First-principles data

With HSE06 hybrid DFT, we obtain for Ge2MoN4 in P21/m a theoretical Eg^dir of 1.46 eV and a theoretical band gap including spin-orbit coupling of 1.21 eV.

Calculations on the (021) surface of SrZr(PO4)2 in P-1 with r2SCAN meta-GGA (remark: perhaps lowered by a distortion) yield a surface energy of 0.78 J/m².

Calculations on SnTe3 in P4/mmm with r²SCAN+rVV10 yield a theoretical band-gap energy of 0.00 eV.

With r2SCAN meta-GGA, we obtain for Tl2Si4O9(10-10) surface in P63/m a surface energy of 1.03 J/m².

Calculations on a neutral tellurium vacancy in AlGeTe in R-3m with r²SCAN+rVV10 yield a M_tot(with vacancy) − M_tot(pristine) of 0.00 μ_B.

Calculations on CsY2Ga2Te2 in P-3m1 with r²SCAN+rVV10 yield a formation enthalpy of -1.20 eV/atom.

With DFT (PBEsol), we obtain for Ca3N2 (tricalcium dinitride) in P-1 an atomic volume of 18.5 Å³ per atom.

With r2SCAN meta-GGA, we obtain for YAl3C3 in R-3m a net magnetic moment μ of 0.00 Bohr magnetons per atom.

With r²SCAN+U, we obtain for CuTa12Mo11O48 in Fmm2 a formation enthalpy of -2.65 eV/atom.

Calculations on BaLaSbO in P4/nmm with the study of doping limits (r²SCAN+rVV10, against HSE06's band edges) yield an n-type doping limit below the CBM of -0.99 eV.

Calculations on Ni3In4 in C2/m with r2SCAN meta-GGA yield an atomic volume of 17.9 Å³ per atom.

Experiment gives Al4SiC4 (hexagonal, P63mc) a density of 3.03 g/cm³. With r2SCAN meta-GGA, we obtain for Al4SiC4 in Pnma a crystallographic density Dx of 3.05 g/cm3, an E_hull (compound itself excluded from the hull) of 33 meV atom⁻¹ and a cohesive energy of 5.71 eV/atom.